With SOGGA, we obtain for a (100)-oriented tetragonal Heusler FeRh2Sn surface (4.1 Å thick film) a work function Φ of 4.60 eV. With DFT-PBEsol, we obtain for the (110) surface of TiTaIr2 in P4/mmm (4.1 Å film) a work function Φ of 4.45 eV.